Compound & Case & Method & Remark & O 1s binding energy shift in the initial-state approximation, relative to the O mean in the pristine film [eV] & O 1s binding energy shift without final-state effects, relative to the same atom in the absence of the defect [eV] \\
\hline
a-InGaZnO$_4$ (low density, 5.53 g/cc) & O atom (bonded to 2 In and 1 Ga; 3.44 Å from the defect) at an O vacancy (charge +2; the missing O was bonded to 1 In and 2 Ga; nearest metals In at 2.3 Å, Ga at 2.5 Å, Zn at 2.9 Å, Ga at 3.1 Å and Ga at 3.5 Å) & r²SCAN & not checked against measurements; a learned potential made the glass; without the cell's charged background, about 0.2 eV higher per unit of positive charge; with the core hole its sign may differ & 0.05 & 0.00 \\